formula  method  remark  result
single Ag atom adsorbed on the Cu(100) surface at a biaxial tensile strain of 1.5%  r2SCAN+rVV10  not checked against measurements  E_a for hopping along the fast-diffusion direction 0.464 eV; exchange diffusion barrier with a surface atom 0.945 eV
single Ru adatom on Ta(110) with 0.25 ML Zr substituted into the top layer  r2SCAN+rVV10  not checked against measurements; the slab's magnetism may be an artefact; the added element's arrangement is assumed  E_a for hopping along the fast-diffusion direction 1.389 eV
single Cu adatom on Mo(110) with 0.25 ML Ge substituted into the top layer  RPBE  not checked against measurements; the added element's arrangement is assumed  E_a for hopping along the fast-diffusion direction 0.461 eV; exchange diffusion barrier with a surface atom 0.791 eV
single Ru adatom on Co(0001) with 0.25 ML Ti substituted into the top layer  r2SCAN+rVV10  not checked against measurements; the added element's arrangement is assumed  E_a for hopping along the fast-diffusion direction 0.593 eV; exchange diffusion barrier with a surface atom 1.080 eV
single Ru adatom on W(110) with 0.25 ML Mg substituted into the top layer  RPBE  not checked against measurements; the added element's arrangement is assumed  E_a for hopping along the fast-diffusion direction 1.956 eV; exchange diffusion barrier with a surface atom 1.938 eV
Ru/Pt(2 ML)/Ru(0001) with the overlayer pseudomorphic, single adatom  DFT-PBEsol  not checked against measurements; the adatom is metastable, as it's lower once it enters or rearranges the surface; the added element's arrangement is assumed  E_a for hopping along the fast-diffusion direction 0.186 eV
a single Mo adatom on one layer of pseudomorphic Ag on Pt(111)  DFT-PBEsol  not checked against measurements; the added element's arrangement is assumed  E_a for hopping along the fast-diffusion direction 0.045 eV
cobalt adatom on iridium (100)  r2SCAN+rVV10  this method missed its lab check on barriers  E_a for hopping along the fast-diffusion direction 0.920 eV
Ir/TaC(100) (single adatom, bare surface)  r2SCAN+rVV10  this method missed its lab check on barriers  E_a for hopping along the fast-diffusion direction 0.565 eV
single phosphorus adatom on the clean tantalum-terminated (0001) surface of θ-TaN  RPBE  the same calculation in r2SCAN+rVV10 missed its lab check on barriers  E_a for hopping along the fast-diffusion direction 0.678 eV
cobalt adatom on palladium (111)  RPBE  the same calculation in r2SCAN+rVV10 missed its lab check on barriers; the slab's magnetism may be an artefact  E_a for hopping along the fast-diffusion direction 0.119 eV
a single Rh adatom on Si(111), with one F on each top Si atom  r2SCAN+rVV10  this method missed its lab check on barriers; it lies within the top layers, so is no ordinary adatom; may depend on the cell and k-mesh; an idealized termination  E_a for hopping along the fast-diffusion direction 1.732 eV
a single Hf adatom on monolayer MoS2  HSE06//r2SCAN+rVV10  the same calculation in r2SCAN+rVV10 missed its lab check on barriers; the adatom is metastable, as it's lower once it enters or rearranges the surface; it may sink or react before it hops; assumes that the spin changes freely along the path  E_a for hopping along the fast-diffusion direction 0.810 eV
individual molybdenum adatom on a two-monolayer pseudomorphic ruthenium film on Rh(111)  RPBE  not checked against measurements; the added element's arrangement is assumed  E_a for hopping along the fast-diffusion direction 0.563 eV
B/TiN(100) (single adatom, bare surface)  r2SCAN+rVV10  this method missed its lab check on barriers  E_a for hopping along the fast-diffusion direction 1.302 eV
single H adatom on bare rutile TiO2(110)  r2SCAN+rVV10  this method missed its lab check on barriers; may depend on the cell and k-mesh; depends on the slab's thickness  E_a for hopping along the fast-diffusion direction 1.180 eV; second-lowest directional hopping barrier for surface diffusion 2.336 eV